Computed values

* MoAgGa2 (space group P4/mmm): SCAN atomic volume 15 Å^3/atom